First-principles data

(3-dimethylaminopropyl)dimethylindium adsorbed on amorphous InGaZnO4 with 6.9 OH per nm² (coverage 0.86 per nm², intact) was studied in rev-vdW-DF2//r2SCAN+rVV10 (remark: not checked against measurements; partly dissociated, with a bond stretched by over 18%; one small patch, and a learned potential made the glass; the surface is metastable, as it has a lower form; a bond of the surface opens), where its adsorption energy (negative if bound) equals -0.97 eV.
the dissociative (e,2e) reaction of gas-phase IrCl leading to Cl⁺ and atomic Ir was studied in ωB97M-V//ωB97X-D3(BJ) (remark: not checked against measurements), where its thermochemical threshold energy at 0 K equals 16.59 eV.
the aqueous conversion of [Sn(C3H4N2)(OH)(H2O)]⁺ (distorted trigonal pyramidal, singlet, ligand bound by 1 ring N, protonated at ring N) to [Sn(C3H4N2)(OH)(H2O)2]⁺ (seesaw, singlet, ligand bound by 1 ring N, protonated at ring N) (balanced by liquid water; ligand, in any protonation state: imidazole) was studied in PBE0-D3(BJ)/SMD//B3LYP-D4 with no outer waters (remark: not checked against measurements), where its standard Gibbs energy change at 25 °C equals 2.7 kJ/mol.
Within harmonic transition-state theory on r2SCAN+rVV10//rev-vdW-DF2, SiH2F2* → SiH2F* + F* on Ir(211) (remark: the same calculation in rev-vdW-DF2 missed its lab check on barriers; it probably has a faster way to split) is found to have a log10 of the forward rate constant in s⁻¹ (200 °C) of 6.1, a log10 of the forward rate constant in s⁻¹ (300 °C) of 7.0, a log10 of the forward rate constant in s⁻¹ (400 °C) of 7.7 and a log10 of the reaction probability per collision from the gas (300 °C) of -4.4.
Within r2SCAN+rVV10, Ta on Mo's site beside an adatom of H in free-standing monolayer 2H-MoS2 is found to have a most stable charge with Fermi level in mid gap of 0.00 e.
Within CCSD(T)//ωB97X-D3(BJ), the formation of the WHCl⁺/Cl⁻ ion pair in electron collisions with free WHCl2 molecules (remark: not checked against measurements) is found to have a thermochemical threshold energy at 0 K of 9.13 eV.
Within DFT (r2SCAN), Mg solute at a symmetric Σ11 (332)/[1-10] tilt boundary in BCC Mo (substituting for Mo, 4.3 solute atoms per nm²) (remark: the solute changed the boundary's structure) is found to have a shortest Mg-Mo distance of 2.76 Å, a Bader charge of the Mg solute of 1.56 e and an expansion normal to the boundary, relative to the clean one of 0.06 Å.
Within LAK on r2SCAN geometries, an O atom (neighbours Ga at 1.92 Å (which has 3 O), Ga at 2.02 Å (5 O), In at 2.19 Å (6 O), In at 2.22 Å (6 O); 2.96 Å from the defect) at an O vacancy (charge +1; the missing O was bonded to 1 In, 1 Ga and 1 Zn; nearest metals Ga at 1.7 Å, Zn at 1.9 Å, In at 2.1 Å, In at 3.2 Å and Ga at 3.3 Å) in amorphous In-Ga-Zn-O (In:Ga:Zn = 4:2:3) (remark: a learned potential made the glass; this form is never the stable one in HSE06) is found to have a net s spin on the atom (in its PAW sphere) of 0.004 electrons and a net p spin on the atom (in its PAW sphere) of 0.036 electrons.
Within a mean-field microkinetic model on RPBE//rev-vdW-DF2 (worse than guessing on published processes), thermal ALD of Al3Ti on Al-terminated Al3Ti(110) from Ti(CH3CH(CH3)O)4, then Al(CH3)2Cl, then H2 (doses: 10 Pa for 2 s then 100 Pa for 10 s then 100 Pa for 10 s, with 5 s purges) (remark: this model missed its lab check; the model has no sink for the precursor's carbon, so any that stays limits growth; saturation is unsure, as dense layers rebuild the surface; no growth of Al3Ti, with solid TiC favoured; that may be false, as this functional puts deposition too far uphill; not yet steady) is found to have a net Al growth per cycle (100 °C) of -0.021 atoms/nm² and a net Ti growth per cycle (100 °C) of 0.00 atoms/nm².
Within CCSD(T)//ωB97X-D3(BJ), the gas-phase dissociative electron attachment e⁻ + Co(NMe2) → Co + NMe2⁻ (remark: not checked against measurements; a ground state's spin is unsure) is found to have a thermochemical threshold energy at 0 K of 2.11 eV.
Within PBE0-D3(BJ) on r2SCAN+rVV10 geometries, one Ne atom in vitreous TiO2 (at one cell's lowest site, centred 2.39 Å from the nearest atom of the undisturbed glass, closest contact Ne to O 2.51 Å) (remark: not checked against measurements; a learned potential made the glass) is found to have a solution energy (from the free gas, negative if bound) of 0.30 eV.
the isolated neutral Cl–Br diatomic system (lowest electronic state found, head-on collision, by centre-of-mass energy) was studied in scalar-relativistic r2SCAN (remark: not checked against measurements), where its distance of closest approach (at 1 eV) equals 1.706 Å, its distance of closest approach (at 3 eV) equals 1.634 Å, its distance of closest approach (at 10 eV) equals 1.483 Å, its distance of closest approach (at 30 eV) equals 1.286 Å, its distance of closest approach (at 100 eV) equals 1.026 Å and its distance of closest approach (at 300 eV) equals 0.762 Å.
Within HSE06+rVV10 on r2SCAN+rVV10 geometries, single Pd atom on freestanding pristine monolayer PtSe2 in the 1T phase (remark: not checked against measurements; may not be converged) is found to have a barrier to pass through the sheet from where it lands of 2.60 eV.
Within ωB97M-V/SMD//B3LYP-D4 with 12 explicit outer waters, [Fe(C2H2O2S)(H2O)4]+ in water (octahedral, sextet, ligand bound by 1 carboxyl O and 1 thiol S; ligand, in any protonation state: thioglycolate) (remark: a ligand is largely a radical, so the oxidation state is only formal) is found to have a total intrinsic atomic orbital charge on the outer waters of 0.50 e.
Within r2SCAN+rVV10, Pca2_1 Hf0.5Zr0.5O2:(La,Ga) with 3.12% La and 3.12% Ga on the cation sublattice and 1.56% charge-compensating V_O on the O sublattice (stress-free, one quasi-random Hf15Zr15LaGaO63 cell) is found to have an effective coordination number of La of 6.4, a mean bond length of La of 2.414 Å, an effective coordination number of Hf of 6.7, a mean bond length of Hf of 2.128 Å, an effective coordination number of Zr of 6.7 and a mean bond length of Zr of 2.144 Å.
N on O's site in HfZrO4 (Pc) (polar orthorhombic phase, Hf and Zr in alternate (001) planes, charge +3, at a 3-fold site of O, C1 symmetry, local vibrational mode: the highest of 2, mainly a stretch of O-N) was studied in RPBE at r2SCAN's lattice (remark: its lab check passed, but had no case like this; the structure may be metastable in r2SCAN), where its harmonic wavenumber equals 912 cm-1.
Within HSE06 on r2SCAN geometries, an O atom (neighbours Zn at 1.88 Å (which has 3 O), Zn at 1.98 Å (4 O), Zn at 2.07 Å (4 O), In at 2.17 Å (6 O); 3.48 Å from the defect) at an O vacancy holding one H (charge -1; as H on metal; the missing O was bonded to 2 In and 2 Zn; nearest metals In at 1.7 Å, Zn at 1.9 Å, Zn at 2.0 Å, Zn at 2.6 Å and Zn at 3.3 Å) in amorphous In-Ga-Zn-O (In:Ga:Zn = 1:1:2) (remark: such values missed their lab check; a learned potential made the glass; it may ionize in a larger cell; metals trap two of the electrons, and in HSE06 such forms are almost never as stable as charge +1; includes a lasting rearrangement of the glass) is found to have a quadrupole coupling C_Q of ¹⁷O of 2.06 MHz and a field-gradient asymmetry η of 0.47.
Within DD-r2SCAN + one-dimensional multiphonon theory with HSE06 coupling, a nearest-neighbor V_C–Cl_C pair in 4H-silicon carbide (P6_3mc) (on the hexagonal site of C and the hexagonal site of C, net spin 1 μB at charge 0 and 0 μB at charge -1) (remark: such values missed their lab check badly, and real capture can be far faster) is found to have a direct multiphonon capture cross-section at 300 K (electron capture at charge 0) of 1.7e-14 cm².
One He atom in hydrogenated amorphous silicon carbonitride (SiCN:H) with 39% H (modelled as Si36N22C28H54) (at one cell's bottleneck, centred 1.88 Å from the nearest atom of the undisturbed glass, closest contact He to H 2.17 Å) was studied in transition-state theory on r2SCAN+rVV10 (remark: not checked against measurements; the glass is a bond-switching model; uncertain by an order of magnitude or more; a real film may be far more permeable), where its log10 of the permeability in mol/(m s Pa) (that cell's, dilute gas, 25 °C) equals -15.3, its log10 of the permeability in mol/(m s Pa) (that cell's, dilute gas, 200 °C) equals -14.4 and its log10 of the permeability in mol/(m s Pa) (that cell's, dilute gas, 400 °C) equals -13.9.
Within scalar-relativistic r2SCAN, the isolated neutral Tc–W diatomic system (lowest electronic state found, the interaction energy over the bare nuclei's repulsion) (remark: not checked against measurements) is found to have a screening function (0.8 Å apart) of 0.0109, a screening function (0.9 Å apart) of 0.00720 and a screening function (1 Å apart) of 0.00471.
Within TASK on r2SCAN geometries, 4H-SiC (P63mc) with Ge on 6.25% of the C sites (3.0×10²¹ cm⁻³) (periodic array of neutral dopants, site beside 4 Si (hexagonal), at the undoped r2SCAN lattice, site symmetry 3m, no spin-orbit coupling) (remark: not checked against measurements; another form is close in energy, and other methods may prefer it; the valence band edge is ill-defined) is found to have a calculated mean energy of the second-lowest impurity band in the gap (above the valence band edge) of 0.82 eV, a calculated bottom of the second-lowest impurity band in the gap (above the valence band edge) of -0.15 eV, a calculated top of the second-lowest impurity band in the gap (above the valence band edge) of 1.60 eV, a filling of the second-lowest impurity band in the gap of 100 %, a share on Ge of the second-lowest impurity band in the gap of 35 % and a share on Ge's neighbors of the second-lowest impurity band in the gap of 27 %.
A C atom (in C7H11HfN; bonded to H, 2 C and Hf; one of 5 alike) of the adsorbed product of the step O-Hf(C5H5)(NMe2)2* + H → O-Hf(C5H5)(NMe2)* + HNMe2 (earlier: HfCp(NMe2)3 binds at O-H and loses NMe2 as HNMe2) on α-cristobalite SiO2 (101) with silanol number α_OH = 4.9 nm⁻² (single silanols) (coverage 0.61 per nm²) was studied in PBEsol ΔSCF on r2SCAN+rVV10 geometries (remark: not checked against measurements; the product may have lower forms), where its core-level C 1s binding-energy shift (relative to C bonded to H, 2 C and Hf in gaseous HfCp(NMe2)3) equals -0.27 eV.
an antiparallel bilayer of SnS2 on HfS2 midway between AbC AcB and AbC BaC stacking (sites lettered from the bottom, anions in capitals, strained to a common lattice) was studied in optB86b-vdW (remark: not checked against measurements; sensitive to the choice of valence shells), where its energy relative to AbC AcB stacking equals 19.12 meV per unit cell and its interlayer spacing between the facing atomic planes equals 3.106 Å.
Within transition-state theory on HSE06-D3(BJ)//r2SCAN+rVV10, the reaction [C6H5S]* + HfCp(NMe2)3 → NMe2* + [C6H5S]Hf(C5H5)(NMe2)2 (HfCp(NMe2)3 = (cyclopentadienyl)tris(dimethylamido)hafnium) at a full inhibitor layer of benzenethiol (bound by PhSH + OH* → C6H5S* + H2O; 4.2 per nm²), less one molecule per cell, on a-HfO2 with an OH site density of 6.7 sites/nm² (1.19 nm² cell, gas at 10 Pa) (remark: not checked against measurements; from a constrained structure, not a true saddle; one patch of a glass that a learned potential made; with estimated vibrations) is found to have a log10 of the net rate per site in s⁻¹, ignoring competing reactions (150 °C) of -16.5, a log10 of the net rate per site in s⁻¹, ignoring competing reactions (250 °C) of -14.8 and a log10 of the net rate per site in s⁻¹, ignoring competing reactions (350 °C) of -13.5.